First-principles data

Crystal	System	Theory	Remark	Gibbs energy of the second intermediate relative to the separated reactants (with the bond broken and a new group other than water on the metal, 25 °C) [kJ/mol]	Free energy of the H-transfer transition state TS3 relative to the isolated reactants at 25 °C [kJ mol⁻¹]
HF attack on an Al(OH)2(H2O)-SbH2 cluster representing AlSb with Al–Sb bond rupture in aqueous medium	3 further explicit waters, etchant at 1 mol/L, a path on which the metal first binds the new group	ωB97M-V/C-PCM//B3LYP-D4	this method missed its lab check; includes the metal's uptake of water; the metal may hold too few waters	-64.0	-40.1